Simulation summary

* (110) cubic CuNiYMg surface (F-43m), 6.9 Å film: HISS+SOC calculated band gap 0.00 eV
* (001) monoclinic HgKS surface (C2/m), 14.2 Å film: PET-OMAD-S (machine-learned potential) surface energy 0.16 J/m²
* orthorhombic ordered Fr2PdSb0.75As0.25 (Imm2): r2SCAN formation energy -0.39 eV per atom
* monoclinic CoSeBr (C2/m), 2D slab, 2 layers: HSE06 calculated smallest direct gap 2.193 eV
* In2Ga2Se3Te (Pm), sheet, 1 layer: HSE06+D3 calculated band gap 2.23 eV
* tetragonal Cu5Pt4 (I4/mmm): PBEsol formation energy -0.08 eV per atom
* cubic AlCoMn2 (F-43m), Hg(Al) defect, 1 in 8: HSE06 calculated gap between filled and empty levels 0.000 eV
* (110) tetragonal Pd3FeTi4 surface (P4/mmm), 6.0 Å film: HSE06 density of states within about 0.2 eV of the Fermi level 0.458 states/eV per atom
* KHI2 (I4/mcm), (100) surface, 7.9 Å film: PBEsol calculated band gap 4.28 eV
* V5W4Ru, (101) film, about 9 Å thick ({510} on the underlying cubic axes), with Nb for the outermost V: HISS work function 3.74 eV
* monoclinic PbLi2Rb2O4 (C2/m): HSE06 calculated smallest direct gap 3.127 eV
* Ca3STe2 (P63/mmc), (10-10) surface, 3.7 Å film: HSE06 calculated band gap 1.42 eV
* (001) cubic ReNaF6 surface (Fm-3m), 8.4 Å film: PBEsol density of states within about 0.2 eV of the Fermi level 0.949 states/eV per atom, spin polarisation near the Fermi level 100 %, largest spin moment on one atom 1.036 μB
* PdNiGe (P4/nmm), In substituting for Pd, 25% In: AM05 density of states within about 0.4 eV of the Fermi level 0.489 states/eV per atom
* tetragonal AgLi2AsS4 (I-42m): MACE-MPA-0+D3(BJ) (machine-learned potential) elastic constant C44 15.40 GPa, Poisson's ratio (Hill average) 0.355, longitudinal speed of sound in a polycrystal 3.992 km/s, transverse speed of sound in a polycrystal 1.891 km/s, elastic Debye temperature 232.8 K
* ordered In0.75Ga0.25Te0.75Se0.25, 2D slab: vdW-DF-cx (remark: doubtful: it includes the strain energy of another functional's geometry) formation energy -0.22 eV per atom
* B1 TiC, Na(Ti) defect, 1 in 16: PBEsol density of states within about 0.4 eV of the Fermi level 0.259 states/eV per atom
* Al7P2As3Sb2 (R3m): PBEsol calculated widest gap near the Fermi level 0.253 eV, calculated gap between filled and empty levels 0.253 eV
* orthorhombic Si7GeSn6 (Imm2), Bi(Sn) defect (site 6 of 6), 1 in 12: MS-B86bl (remark: doubtful: it includes the strain energy of another functional's geometry) substitution energy 1.18 eV
* cubic RuTaBa2O6 (Fm-3m), In(Ta) defect, 1 in 4: PBEsol density of states within about 0.4 eV of the Fermi level 0.322 states/eV per atom, spin polarisation near the Fermi level -59.77 %, net spin moment of the cell 6 μB, largest spin moment on one atom 0.940 μB
* cubic MnMgRb2F6 (Fm-3m), In(Mg) defect, 1 in 4: PBEsol net spin moment of the cell 19 μB, largest spin moment on one atom 4.378 μB
* triclinic ordered TaMoSe2.5Te1.5 (P1), neutral V(Ta) defect (next to 5 Se and 1 Te), 24-atom cell: LDA density of states within about 0.4 eV of the Fermi level 0.324 states/eV per atom
* TiAgIn, (11-20) film, about 9 Å thick, with Hg for the outermost Ag: HSE06 work function 4.46 eV
* Hf3ZrTaS6Se4 (Cm): rev-vdW-DF2 volume 22.6 Å³ per atom